DFT results

With ωB97M-V/SMD//B3LYP-D4 with no outer waters, we obtain for the aqueous [Zn(C10H12N2O8)]²⁻ ion (distorted octahedral, singlet, ligand bound by 2 amine N and 4 carboxyl O; ligand, in any protonation state: ethylenediaminetetraacetate) a lowest Zn–O(carboxyl) Wiberg bond index of 0.11, a maximum bond order (Wiberg) between Zn and a coordinated carboxyl O of 0.13 and a Zn–N(amine) Wiberg bond index of 0.09.